[scalar-relativistic r2SCAN] an isolated pair of neutral Co and Nb atoms, lowest electronic state found, spin-unrestricted: net number of unpaired spins (1.5 Å apart) = 2, net number of unpaired spins (1.6 Å apart) = 2, net number of unpaired spins (1.8 Å apart) = 2
[r2SCAN-D4//ωB97X-D3(BJ)] gas-phase dissociative electron attachment e⁻ + SiMe3(iPr) → SiMe3 + iPr⁻ (remark: not checked against measurements): thermochemical threshold energy at 0 K = 3.64 eV
[r2SCAN-D4//ωB97X-D3(BJ)] gas-phase dissociation Al(acac)3 → Al(acac)2 + acac, acac: acetylacetonato (remark: not checked against measurements): bond dissociation energy at 0 K = 4.27 eV
[r2SCAN meta-GGA] elemental ruthenium (space group P6₃/mmc), self-supporting film (orientation (0001), thickness 0.21 nm), 1 ML thick (remark: not checked against measurements; magnetic here, unlike the bulk, perhaps spuriously): excess energy over the bulk crystal (0 K) = 2.378 eV/atom, excess energy per nominal surface area (0 K) = 3.00 J/m²
[r2SCAN+rVV10//rev-vdW-DF2] Ir(CH₂CHCHCH₂)_ads → Ir_ads + CH₂CHCHCH₂_ads on iridium (211) (remark: this method puts whole depositions too far uphill): reaction energy (each species adsorbed separately) = -0.02 eV
[r2SCAN meta-GGA] Mo segregated at the Σ5 (310)[001] symmetric tilt grain boundary in fcc Cu, solute on the Cu site 1.6 Å away from the interface plane, boundary area of 0.81 nm² per solute atom (remark: this method missed its lab check): segregation energy from a substitutional site in bulk Cu (negative if bound) = -0.26 eV
[PBEsol on r2SCAN+rVV10 geometries] isolated slab with 6 metal-atom layers built from bulk P42/nmc ZrO₂ in the (101) orientation, indexed with a = 3.6 Å, b = 3.6 Å, c = 5.2 Å, (1×2) surface cell, unpassivated (remark: not checked against measurements): surface energy (mean of both faces) = 1.17 J/m2, energy relative to the bulk monoclinic (P21/c) phase = 354.3 meV per cation, energy of the crystal that it was cut from relative to the bulk monoclinic (P21/c) phase = 78.7 meV per cation, magnitude of the difference between its faces' vacuum levels = 0.00 eV
[PBE0-D3(BJ)] gas-phase reaction B(SiH3)3 → B(SiH3)2 + SiH3: B-Si distance to the leaving ligand in the reactant = 1.999 Å, total Wiberg-Mayer bond order to the leaving ligand = 1.01, relaxed force constant of the bond that breaks = 201 N/m, Bader charge on the leaving ligand in the reactant = 0.57 e, electronic dissociation energy to unrelaxed fragments = 362 kJ/mol
[RPBE] single platinum atom on the clean, distorted (100) face of cubic TaN, unreacted with the surface (remark: the same calculation in r2SCAN+rVV10 missed its lab check; a soft, vacancy-free slab, unlike the real crystal): binding energy against the free atom (positive if bound) = 4.21 eV
[rev-vdW-DF2] CH₂CH(ads) → CH₂(ads) + CH(ads) on Si-terminated t-MoSi₂(112) (remark: the surface itself rearranges): C-C distance in the transition state (breaking bond) = 1.87 Å, magnitude of the transition state's imaginary frequency (rigid slab) = 358 cm-1, net Bader charge on the adsorbate in the transition state = -1.93 e, zero-point correction to the forward barrier = -0.06 eV
[scalar-relativistic MP2] isolated neutral Ag–Ba atom pair, lowest electronic state found, classical scattering, repulsive part of the potential, vs. center-of-mass energy (remark: not checked against measurements; less sure, as one determinant describes the pair poorly): momentum-transfer cross section (at 100 eV) = 5.43 Å², momentum-transfer cross section (at 300 eV) = 3.57 Å², momentum-transfer cross section (at 1000 eV) = 2.06 Å², momentum-transfer cross section (at 3000 eV) = 1.11 Å²
[r2SCAN-D4//ωB97X-D3(BJ)] gas-phase dissociative electron attachment e⁻ + n-Si4H10 → SiH3SiH2SiH2 + SiH3⁻, parent molecule: tetrasilane (remark: not checked against measurements): thermochemical threshold energy at 0 K = 1.67 eV